DFT results

We ran one-shot HSE06 on r2SCAN+rVV10 orbitals and geometries on a freestanding (101)-oriented monoclinic HfO2 (P21/c) thin film with a thickness of 12 cation layers (without adsorbed species) (remark: not checked against measurements) and found that its surface energy per unit area (mean of both faces) is 1.71 J/m^2 and its energy measured from that of the bulk P21/c monoclinic structure is 362.8 meV per cation.

When a freestanding (111)-oriented monoclinic Hf0.5Zr0.5O2 (P21/c) thin film with a thickness of 5 cation layers (clean slab, biaxial strain ε = +1.5%, Hf planes alternating with Zr planes) is calculated with one-shot HSE06 on r2SCAN+rVV10 orbitals and geometries (remark: not checked against measurements), the surface energy per unit area (mean of both faces, relative to the equally strained crystal) is 1.36 J/m^2, the energy above the unstrained bulk P21/c phase is 439.3 meV per cation and the ΔE_bulk of the parent crystal at the same strain vs. the strain-free m-phase (P21/c) is 12.1 meV per cation.

We ran r2SCAN on r2SCAN+rVV10 geometries on a free-standing (111) film of 5 cation layers cut from polar orthorhombic (Pca21) ZrO2 (polar axis c, in-plane lattice relaxed, with areas as cut, with 1 × (OH⁻ added on the positive face and H⁺ added on the negative face) per 46 Å² cell) (remark: not checked against measurements) and found that its surface energy per unit area (mean of both faces, relative to the crystal and free H2O at 0 K) is 0.92 J/m^2, its relative energy (references: bulk monoclinic P21/c and free H2O, 0 K) is 311.2 meV per cation, its relative energy of the parent bulk polymorph, referenced to bulk monoclinic P21/c is 50.0 meV per cation and its reaction energy relative to the bare film per pair of charges added to the surfaces, with uptake of H2O (negative if favorable) is -2.367 eV.